First-principles data

1. orthorhombic K1 Nb1 O3 (#46): r2SCAN calculated direct band gap 3.71 eV